Calculations on Fe1 Pt5 (space group No. 123) (parallel spin alignment) with PBEsol yield an electronic density of states near the Fermi level (within about 0.4 eV) of 1.220 states/eV per atom, a spin polarization near the Fermi level of -0.25 % and a maximum local spin moment of 2.869 μ_B. With PBEsol, we obtain for Ca2 Ni1 Zn2 (space group No. 71) a ρ of 4.366 g/cc, a mean NN distance of 2.709 Å, a lattice parameter a of 4.253 Å, a b of 5.194 Å, a c-axis length of 9.283 Å and an average nearest-neighbor distance at the 4-coordinate Ni site of 2.469 Å. With PBEsol, we obtain for As1 Ba1 Cd1 F1 (space group No. 129) (under uniaxial strain of +0.75% in the [001] direction) a conduction-band effective mass of 0.25 m0. With WC, we obtain for Cs1 Na1 Po1 (space group No. 129) a median optical excitation energy of 3.990 eV.